transition-state theory on rev-vdW-DF2//r2SCAN+rVV10 run on amorphous SiO2 with 4.1 OH per nm², reaction O-H* + Mo(MeCp)(CO)2(NO) → O-Mo(CO)2(NO)* + MeCpH (Mo(MeCp)(CO)2(NO) = dicarbonyl(methylcyclopentadienyl)(nitrosyl)molybdenum) at a full inhibitor layer of bis(dimethylamino)dimethylsilane (bound by SiMe2(NMe2)2 + H* → SiC4H12N* + C2H7N; 2.1 per nm²), less one molecule per cell,, 1.45 nm² cell, gas at 10 Pa (remark: not checked against measurements; a higher saddle may lie on the way; an unconfirmed saddle; one patch of a glass that a learned potential made; the reference layer relaxed to a lower form; the slab has a lower form; with estimated vibrations) finished: Arrhenius activation energy of the reaction from the adsorbed state at 250 °C = 1.79 eV, log10 of the forward rate constant from the adsorbed state (s⁻¹) at 250 °C = -5.3, log10 of the backward rate constant (s⁻¹) at 250 °C = 3.4, log10 of the probability of reaction per gas-surface collision at 250 °C = -18.0